Calculated properties

r2SCAN+SOC predicts that Pt(i) (q = 0) in SrPt4ZnSb (P-1, #2) (42-atom cell) has a DOS within ~0.4 eV of EF of 0.320 states/eV per atom.

rev-vdW-DF2 gives N(Te) in Nb5Te4 (I4/m, #87) (1 in 12) a DOS within ~0.4 eV of EF of 0.591 states/eV per atom.

r2SCAN+SOC predicts that Se(W) in WAs2 (tungsten diarsenide) (C2/m, #12) (1 in 12) has a DOS within ~0.4 eV of EF of 0.362 states/eV per atom.

r2SCAN+rVV10 gives a neutral H interstitial in Y2CrPt3Si4 (P-4m2) (30-atom cell) a DOS within ~0.4 eV of EF of 0.315 states/eV per atom, a degree of spin polarisation around EF of -0.48 %, a M_tot per cell of 8.108 μB and a largest local spin magnetic moment μ_spin of 2.827 μB.

GFN1-xTB (tight binding) predicts that V(S) (q = 0) (site 1 of 7) in NbW3S7Te (P3m1, #156) (36-atom cell) has a DOS within ~0.4 eV of EF of 0.300 states/eV per atom.

PBEsol gives Cl substituting for P in Pd5ZnP (P4/mmm) (1 in 4) a DOS within ~0.4 eV of EF of 0.406 states/eV per atom.

HSE06 predicts that Ta2GaC MAX phase (P63/mmc) has a DOS within ~0.4 eV of EF of 0.279 states/eV per atom.

AM05 predicts that Ru(Rh) in V2WRh (P4/mmm, #123) (1 in 8) has a DOS within ~0.4 eV of EF of 1.059 states/eV per atom.

r2SCAN+SOC gives 1T-ZrTe2 (P-3m1) (remark: doubtful) a DOS within ~0.4 eV of EF of 0.252 states/eV per atom.

HISS predicts that V(O) (q = 0) in Ca3InO (Pm-3m, #221) (35-atom cell) has a DOS within ~0.4 eV of EF of 0.477 states/eV per atom.

r2SCAN+SOC gives Sc2SbTe (P4/mmm, #123) (remark: doubtful) a DOS within ~0.4 eV of EF of 0.501 states/eV per atom.

r2SCAN predicts that a neutral He interstitial in Cr3N (P312) (24-atom cell) has a DOS within ~0.4 eV of EF of 0.781 states/eV per atom.

r2SCAN predicts that In3TeSeS2 (P-1, #2) has a DOS within ~0.4 eV of EF of 0.203 states/eV per atom and an In3Se2S2–In3Te2S2 mixing energy (C2/m endmembers as reference) of 3.516 meV per atom.

LDA (VWN) gives HfPt6Ga (P4/mmm, #123) a DOS within ~0.4 eV of EF of 0.490 states/eV per atom.

HSE06 predicts that PdPt9Al6 (Pm, #6) (far pair) has a DOS within ~0.4 eV of EF of 0.230 states/eV per atom.

HISS predicts that V(La) (q = 0) (site 1 of 3) in CaLa3Pt2 (Pmc2_1, #26) (24-atom cell) has a DOS within ~0.4 eV of EF of 0.715 states/eV per atom.

r2SCAN gives V(Sc) (q = 0) (site 5 of 5) in Sc12GaAl3 (P4/mmm, #123) (32-atom cell) a DOS within ~0.4 eV of EF of 1.236 states/eV per atom.

PBEsol predicts that Hf substituting for Nb in LaNb2Fe9 (C2/m) (1 in 6) has a DOS within ~0.4 eV of EF of 1.143 states/eV per atom, a degree of spin polarisation around EF of -16.84 %, a M_tot per cell of 40.6 μB and a largest local spin magnetic moment μ_spin of 2.160 μB.

BEEF-vdW gives Fe(Ni) (q = 0) (next to 4 Co, 4 Ni and 4 Pd) in FeCo2PdNi4 (P-4m2, #115) (32-atom cell) a DOS within ~0.4 eV of EF of 1.032 states/eV per atom, a degree of spin polarisation around EF of -65.27 %, a M_tot per cell of 37.66 μB and a largest local spin magnetic moment μ_spin of 2.889 μB.

HSE03 gives ZrOsAs (P31m, #157) (remark: doubtful: the cell's symmetry or starting geometry may have kept it from a lower structure) a DOS within ~0.4 eV of EF of 0.412 states/eV per atom.

r2SCAN predicts that C(i) (q = 0) in Zr4AlC3 (P6_3/mmc, #194) (48-atom cell) has a DOS within ~0.4 eV of EF of 0.233 states/eV per atom.

mBEEF gives Ti3Ag2 (I4/mmm, #139) a DOS within ~0.4 eV of EF of 1.058 states/eV per atom.

PBEsol gives Ga(Si) in ZrNi2Si2 (I4/mmm, #139) (25% Ga) a DOS within ~0.4 eV of EF of 0.677 states/eV per atom.

SOGGA predicts that P(N) (site 1 of 3) in Zr7C2N5 (P-1, #2) (1 in 10) has a DOS within ~0.4 eV of EF of 0.306 states/eV per atom.